Computed values

SrLa4Y3Se8 (space group R-3m)
functional: r²SCAN+rVV10
formation energy: -2.18 eV/atom

Cs3Zr2P5S18 (space group Cc)
functional: r²SCAN+rVV10
formation energy: -0.95 eV/atom

La2Ni8As (space group Amm2)
functional: r2SCAN meta-GGA
formation energy: -0.38 eV/atom

Sr5In3 (space group P6_3/mcm)
functional: r2SCAN meta-GGA
formation energy: -0.42 eV/atom